Calculated properties

1. α-Al₂O₃, nearest-neighbor Ca_Al–Y_Al pair, charge 0, spin 1/2, about C1 symmetry, nucleus: Ca with 6 O at 2.04 to 2.47 Å, part of the defect, 2.47 Å from the atom with the most spin: HSE06 eQV_zz/h for ⁴³Ca -6.02 MHz, asymmetry of the EFG tensor 0.41, spin-up minus spin-down electron count in the atom's Voronoi cell -0.002 electrons, Ns↑ − Ns↓ in the atom's PAW sphere -0.002 electrons, p-orbital spin population in the atom's PAW sphere 0.001 electrons, integrated d spin density inside the atomic PAW sphere -0.003 electrons
2. baddeleyite-type HfO₂, nearest-neighbor Ca_Hf–S_O pair, charge +1, spin 1/2, on the O site with 3 Hf at a mean 2.08 Å, about C1 symmetry, nucleus: Ca with 6 O at 2.15 to 2.42 Å and 1 S at 2.68 Å, part of the defect, 2.68 Å from the atom with the most spin: PBEsol on HSE06 geometries (remark: this charge is never the stable one) eQV_zz/h for ⁴³Ca -3.18 MHz, spin-up minus spin-down electron count in the atom's Voronoi cell 0.023 electrons